Calculated properties

formula & method & Nb-F internuclear distance to the outgoing ligand in the undissociated reactant [Å] & total Mayer-Wiberg bond order to the leaving ligand & compliance-based force constant of the bond that breaks [N/m] & QTAIM charge of the leaving ligand in the reactant [e] & ΔE_elec for dissociation into unrelaxed fragments [kJ/mol] \\
\hline
the gas-phase reaction NbOF3 → NbOF2 + F & PBE0-D3(BJ) & 1.857 & 0.80 & 447 & -0.65 & 614 \\